DFT results

Q: What does DFT-r2SCAN give for Co<sub>3</sub>SnTe<sub>5</sub> (P2/m, monoclinic)?
A: The net spin magnetisation including spin-orbit coupling is 1.24 μB per formula unit.